Simulation summary

According to DFT-HSE06, Al2 As1 Ga1 In1 P3 [Cm] (remark: doubtful: it includes the strain energy of another functional's geometry) has a ΔH_mix relative to In2Al2P3As (Fmm2) and Ga2Al2P3As (Fmm2) of -0.722 meV/atom.